First-principles data

GaAlSb2 (P-4m2), +2.25% biaxial strain in the (001) plane / PET-OMat-S+D3(BJ) (machine-learned potential) / isotropic average of the lattice thermal conductivity tensor at 300 K: 29.17 W m-1 K-1 / in-plane (⊥ c) lattice thermal conductivity at 300 K: 30.04 W m-1 K-1 / c-axis lattice thermal conductivity at 300 K: 27.43 W m-1 K-1 / directionally averaged lattice thermal conductivity at 300 K without isotope scattering: 29.71 W m-1 K-1